First-principles data

## amorphous Ga-Zn mixed oxide with a molar Ga-to-Zn ratio of 5:1, O atom (bonded to 2 Ga and 2 Zn; to 1 Ga and 2 Zn without the defect; 3.28 Å from the defect) at interstitial H (charge +1; as a hydroxyl; nearest metals Ga at 2.4 Å, Ga at 2.4 Å, Ga at 2.6 Å, Zn at 2.7 Å and Zn at 3.1 Å)
HSE06 on r2SCAN geometries results
remark: such values missed their lab check; a learned potential made the glass
electric quadrupole coupling constant C_Q of the O-17 nucleus: 2.39 MHz

## amorphous In-Ga-Zn oxide (In:Ga:Zn = 3:1:1), O atom (bonded to 3 In and 1 Zn at 1.95 to 2.21 Å), defect-free, quenched sample 6
HSE06 on r2SCAN geometries results
remark: such values missed their lab check; a learned potential made the glass
electric quadrupole coupling constant C_Q of the O-17 nucleus: -1.55 MHz

## amorphous In-Ga oxide (In:Ga = 1:5), O atom (bonded to 3 Ga; 3.70 Å from the defect) at an O vacancy with one H 2.9 Å away (charge -1; as H on metal; the missing O was bonded to 4 Ga; the metals nearest to the vacant site are Ga at 1.4 Å, Ga at 1.5 Å, Ga at 2.4 Å, Ga at 3.5 Å and Ga at 3.8 Å)
r²SCAN results
remark: such values missed their lab check; a learned potential made the glass; metals trap two of the electrons, and in HSE06 such forms are almost never as stable as charge +1
electric quadrupole coupling constant C_Q of the O-17 nucleus: 5.17 MHz
electric-field-gradient (EFG) asymmetry η: 0.25

## a-InGaZnO (In:Ga:Zn = 2:3:1), O atom (bonded to 3 Ga; 2.76 Å from the defect) at an O vacancy holding two H (charge +2; as one H on metal and a hydroxyl; the missing O was bonded to 1 In, 2 Ga and 1 Zn; nearest metals Ga at 1.8 Å, Ga at 2.3 Å, In at 2.4 Å, Zn at 2.8 Å and Ga at 3.4 Å)
r²SCAN results
remark: such values missed their lab check; a learned potential made the glass
electric quadrupole coupling constant C_Q of the O-17 nucleus: 4.93 MHz
electric-field-gradient (EFG) asymmetry η: 0.41